Simulation summary

Crystal  Symmetry  Case  Functional  Remark  Result
Cd2Ga2Se5  P21, no. 4  -  r2SCAN+rVV10  -  volume per atom 26 Å3/atom
LiAlTe2  I-42d  -  optB86b-vdW  -  magnetic moment per atom 0.0 μB/atom
Cd3TeS2  Cmc21, no. 36  -  HSE06 hybrid DFT  -  calculated electronic band gap 1.9 eV
Sc7NbW12O48  P1, no. 1  -  r2SCAN meta-GGA  the magnetic order is undecided  maximum magnetic moment on an individual atom 0.74 μB; net magnetization 0.02 T; E(lowest non-FM order) − E(FM) 0.0 meV per magnetic atom
Ga4SnSb2Se  I-42m, no. 121  (100) facet  band alignment (HSE06, as a correction to r2SCAN+rVV10)  about 0.4 eV less on a face of like energy  HSE06 electron injection barrier from silicon at the most stable face 0.58 eV
MgCdZn2S4  Pc, no. 7  -  a fit to the RPA's screening (on r2SCAN's bands)  -  range-separation parameter 1.24 Å⁻¹
C49-titanium disilicide  -  Cr as a dilute alloying solute  DFT (PBEsol)  -  heat of solution of chromium on the titanium sublattice 0.00 eV; solution energy of Cr on the Ti site at saturation 1.45 eV; volume change per Cr atom substituting for Ti -4.8 Å³
MoPt  Pmma  -  r2SCAN meta-GGA  -  lowest antisite pair formation energy 1.04 eV